Computed values

Crystal & Space group & Case & Method & Remark & Result \\
\hline
TiIrAl & P3m1 & - & PET-OMat-S (machine-learned potential) & - & elastic constant C44 54.20 GPa; Poisson's ratio (Hill average) 0.301; longitudinal speed of sound in a polycrystal 4.874 km/s; transverse speed of sound in a polycrystal 2.603 km/s; elastic Debye temperature 348.4 K \\
Cd3 Mg1 S2 Se2 & P3m1, no. 156 & - & PET-OMAD-S (machine-learned potential) & - & elastic constant C44 13.23 GPa; Poisson's ratio (Hill average) 0.372; longitudinal speed of sound in a polycrystal 3.972 km/s; transverse speed of sound in a polycrystal 1.792 km/s; elastic Debye temperature 203.4 K \\
Al3 Rh1 & R3̄m, no. 166 & - & PET-OMat-S (machine-learned potential) & - & elastic constant C44 51.77 GPa; Poisson's ratio (Hill average) 0.277; longitudinal speed of sound in a polycrystal 5.994 km/s; transverse speed of sound in a polycrystal 3.331 km/s; elastic Debye temperature 443.5 K \\
Mo2 Nb1 Ta1 & Fm3̄m, no. 225 & - & PBEsol & - & elastic constant C44 73.71 GPa; Drude plasma energy (mean over directions) 8.260 eV; resistivity times mean free path, ρλ (mean over directions) 6.510 10⁻¹⁶ Ω m²; Poisson's ratio (Hill average) 0.332; longitudinal speed of sound in a polycrystal 5.540 km/s; transverse speed of sound in a polycrystal 2.778 km/s \\
As1 Cd2 Cl1 & P3m1, no. 156 & - & PBE & doubtful & elastic constant C44 5.36 GPa; Poisson's ratio (Hill average) 0.428; longitudinal speed of sound in a polycrystal 2.588 km/s; transverse speed of sound in a polycrystal 0.921 km/s; elastic Debye temperature 99.01 K \\
C1 Ge4 Si4 Ta1 & R3m, no. 160 & - & PET-MAD-S 1.6 (machine-learned potential) & - & elastic constant C44 35.64 GPa; Poisson's ratio (Hill average) 0.323; longitudinal speed of sound in a polycrystal 5.014 km/s; transverse speed of sound in a polycrystal 2.565 km/s; elastic Debye temperature 318.9 K \\
Cs3NbAl2C3 & P-62m & - & PBE & doubtful & elastic constant C44 10.31 GPa; Poisson's ratio (Hill average) 0.333; longitudinal speed of sound in a polycrystal 4.041 km/s; transverse speed of sound in a polycrystal 2.021 km/s; elastic Debye temperature 237.6 K \\
Li1 Pd3 & Pm3̄m, no. 221 & on the lattice of Pd3Sn & PBE & - & elastic constant C44 35.90 GPa; Poisson's ratio (Hill average) 0.322; longitudinal speed of sound in a polycrystal 3.348 km/s; transverse speed of sound in a polycrystal 1.716 km/s; elastic Debye temperature 224.9 K \\
InGaSb2 & P3m1 & - & PBE & doubtful & elastic constant C44 18.30 GPa; Poisson's ratio (Hill average) 0.261; Vickers hardness (empirical estimate) 3.387 GPa; longitudinal speed of sound in a polycrystal 3.603 km/s; transverse speed of sound in a polycrystal 2.049 km/s; elastic Debye temperature 210.8 K \\
Ag1 Na3 O3 & P4₂/mnm, no. 136 & - & SevenNet-l3i5 (machine-learned potential) & - & elastic constant C44 13.48 GPa; Poisson's ratio (Hill average) 0.368 \\
TiRuNbN3 & P3m1 & - & PET-OMat-S (machine-learned potential) & - & elastic constant C44 72.98 GPa; Poisson's ratio (Hill average) 0.347; longitudinal speed of sound in a polycrystal 6.866 km/s; transverse speed of sound in a polycrystal 3.326 km/s; elastic Debye temperature 512.4 K \\
BaSrMo2O6 & P4/mmm & - & PET-OMat-S (machine-learned potential) & - & elastic constant C44 61.07 GPa \\